DFT results

r²SCAN run on ScPdSi [P-62m] finished: mean density of states in a window of roughly ±0.2 eV centred on EF = 0.528 states/eV per atom
r²SCAN run on AlTa2C MAX phase [P6_3/mmc], (10-10)-plane biaxial strain: +2.4%, cell clamped out of plane finished: mean density of states in a window of roughly ±0.2 eV centred on EF = 0.336 states/eV per atom, strain-induced change in total energy = 23.78 meV/atom, mean in-plane normal stress in the tension-positive convention = 10.37 GPa
WC run on ordered Hf0.25Zr0.75C [Pm-3m] finished: mean density of states in a window of roughly ±0.2 eV centred on EF = 0.147 states/eV per atom
GGA-PBEsol run on Al2In2N3As [P-4m2] finished: mean density of states in a window of roughly ±0.2 eV centred on EF = 0.295 states/eV per atom
BLYP run on SnBa2SbO6 [Fm-3m] finished: mean density of states in a window of roughly ±0.2 eV centred on EF = 0.085 states/eV per atom
HSE run on CuPdSr2 [R3m] finished: mean density of states in a window of roughly ±0.2 eV centred on EF = 0.595 states/eV per atom, mean magnitude of the group velocity on the Fermi surface = 5.192 10⁵ m/s
r²SCAN run on Mo2CuGa [Pmmm] finished: mean density of states in a window of roughly ±0.2 eV centred on EF = 0.471 states/eV per atom, mean magnitude of the group velocity on the Fermi surface = 5.919 10⁵ m/s, polarization-averaged intraband plasma energy = 6.076 eV, ρ0λ averaged over transport directions = 9.176 10⁻¹⁶ Ω m²
PBEsol+SOC run on Au2Pd3Mg [P-3m1] finished: mean density of states in a window of roughly ±0.2 eV centred on EF = 0.243 states/eV per atom
DFT-LDA run on BiAu2Ni3 [P-6m2] finished: mean density of states in a window of roughly ±0.2 eV centred on EF = 0.839 states/eV per atom
r²SCAN run on Ru2ScGeP [I4mm], keeping the LaRu2GeP lattice finished: mean density of states in a window of roughly ±0.2 eV centred on EF = 0.390 states/eV per atom
AM05 run on ordered ScSb0.2As0.8 [Immm] finished: mean density of states in a window of roughly ±0.2 eV centred on EF = 0.166 states/eV per atom
vdW-DF-cx run on Y4PAsBi2 [P2/m] finished: mean density of states in a window of roughly ±0.2 eV centred on EF = 0.177 states/eV per atom